Calculated properties

Within r2SCAN+rVV10, Fe_Si in Al₂GeSiO₇ in Cm (site fraction 1/4) is found to have a net spin moment of the cell of 4 μB and a largest spin moment on one atom of 2.834 μB.
Br_Se in a sheet of Sb₂SeTe₂ (25% Br-doped, at an in-plane biaxial strain of +0.75%) was studied in PBE (remark: doubtful: the moment doesn't fit the electron count, so bands are partly filled on this k-mesh), where its net spin moment of the cell equals 0.644 μB and its largest spin moment on one atom equals 0.101 μB.